Formula, Space group, Case, Theory, Result, lab value
Y2ScGaAlN5, "Cm, #8", "ε_[100] = +1.5%, uniaxial", PBEsol, length of lattice vector a 10.56 Å; cell length b 3.190 Å; unit cell dimension c 7.928 Å; crystallographic density Dx 5.476 g/cm3; mean distance to the closest neighbouring atom 2.107 Å; shortest Ga nearest-neighbour distance 1.965 Å, -
GdRu2, "Fd-3m, #227", using the GdFe2 cell parameters, PBEsol, net spin moment 0.00 Bohr magnetons per atom, unstrained GdRu2 (phase not stated): saturation moment per atom 2.12 μB